First-principles data

[MS2] coesite (SiO2) [C2/c]: calculated maximum gap around the Fermi energy = 6.012 eV, calculated energy gap between occupied and unoccupied states = 6.012 eV [experiment: SiO2 (phase not stated): band gap = 9.0 eV (indirect)]
[HSE06@PBE] KInP2S7 [C2]: calculated maximum gap around the Fermi energy = 3.019 eV, calculated energy gap between occupied and unoccupied states = 3.019 eV
[HSE06@PBE] Ru4GeSi3 [R3]: calculated maximum gap around the Fermi energy = 0.686 eV, calculated energy gap between occupied and unoccupied states = 0.686 eV
[GGA-PBEsol] La3AgSiS7 [P63], P on the S site (P_{S}) (site 1 of 3), 3.57% P: calculated maximum gap around the Fermi energy = 1.535 eV, calculated energy gap between occupied and unoccupied states = 0.000 eV